{"compound": "LiZn(CO₃)(OH)", "space_group": "Pmn2₁", "method": "r2SCAN", "remark": "signs depend on the cell's orientation", "r33 (ionic) [pm/V]": -1.95, "r51 (ionic) [pm/V]": -2.02, "r42 (ionic) [pm/V]": 0.71, "r13 (ionic) [pm/V]": -0.32, "r23 (ionic) [pm/V]": -0.70}
{"compound": "As1 Ge1 P1", "space_group": "P2₁", "method": "r2SCAN and r2SCAN+rVV10", "remark": "signs depend on the cell's orientation", "r52 (ionic) [pm/V]": 0.51, "r41 (ionic) [pm/V]": 0.47, "r63 (ionic) [pm/V]": -0.03, "r32 (ionic) [pm/V]": -0.59, "r12 (ionic) [pm/V]": -0.32, "r61 (ionic) [pm/V]": 0.03}
{"compound": "boron thiophosphate", "space_group": "I222", "method": "r2SCAN and r2SCAN+rVV10", "remark": "signs depend on the cell's orientation", "r41 (ionic) [pm/V]": 0.98, "r52 (ionic) [pm/V]": 0.26, "r63 (ionic) [pm/V]": 0.13}
{"compound": "B1 K1 Mg1 O3", "space_group": "P2₁3", "method": "r2SCAN", "remark": "signs depend on the cell's orientation", "r41 (ionic) [pm/V]": 0.00}
{"compound": "ZnIn2Te4", "space_group": "P-42m", "method": "r2SCAN and r2SCAN+rVV10", "remark": "signs depend on the cell's orientation", "r41 (ionic) [pm/V]": -0.95, "r63 (ionic) [pm/V]": 0.29}
{"compound": "Ca3Lu4O9", "space_group": "R3", "method": "r2SCAN", "remark": "signs depend on the cell's orientation", "r11 (ionic) [pm/V]": 1.28, "r33 (ionic) [pm/V]": -1.13, "r51 (ionic) [pm/V]": -0.47, "r22 (ionic) [pm/V]": 0.09, "r13 (ionic) [pm/V]": -0.11, "r41 (ionic) [pm/V]": 0.04}
{"compound": "Ag2Al2SeS3", "space_group": "C2", "method": "r2SCAN", "remark": "signs depend on the cell's orientation", "r32 (ionic) [pm/V]": 1.04, "r43 (ionic) [pm/V]": 0.91, "r12 (ionic) [pm/V]": -0.96, "r52 (ionic) [pm/V]": 0.70, "r41 (ionic) [pm/V]": 0.65, "r61 (ionic) [pm/V]": -0.76}
{"compound": "As1 Ba2 Mg1 P1", "space_group": "Cmc2₁", "method": "r2SCAN and r2SCAN+rVV10", "remark": "signs depend on the cell's orientation", "r33 (ionic) [pm/V]": -2.49, "r23 (ionic) [pm/V]": 1.69, "r42 (ionic) [pm/V]": 1.67, "r13 (ionic) [pm/V]": 0.73, "r51 (ionic) [pm/V]": 0.53}
{"compound": "Au2 Ba1 Ge1 S1 Se3", "space_group": "P1", "method": "r2SCAN and r2SCAN+rVV10", "remark": "signs depend on the cell's orientation", "r21 (ionic) [pm/V]": 5.45, "r31 (ionic) [pm/V]": -4.39, "r62 (ionic) [pm/V]": 1.20, "r53 (ionic) [pm/V]": -0.52, "r12 (ionic) [pm/V]": 0.62, "r61 (ionic) [pm/V]": 0.19}
{"compound": "Au1 Ba1 Bi1 Ca1", "space_group": "F-43m", "method": "r2SCAN and r2SCAN+rVV10", "remark": "signs depend on the cell's orientation", "r41 (ionic) [pm/V]": 1.00}
{"compound": "B1 Na1 O4 Si1", "space_group": "P6₃", "method": "r2SCAN", "remark": "signs depend on the cell's orientation", "r13 (ionic) [pm/V]": -0.42, "r51 (ionic) [pm/V]": -0.21, "r41 (ionic) [pm/V]": 0.09, "r33 (ionic) [pm/V]": 0.02}
{"compound": "N10 Si7 Sr1", "space_group": "Pc", "method": "r2SCAN", "remark": "signs depend on the cell's orientation", "r33 (ionic) [pm/V]": 1.99, "r13 (ionic) [pm/V]": 1.33, "r31 (ionic) [pm/V]": 0.73, "r11 (ionic) [pm/V]": 0.83, "r23 (ionic) [pm/V]": 0.66, "r21 (ionic) [pm/V]": 0.51}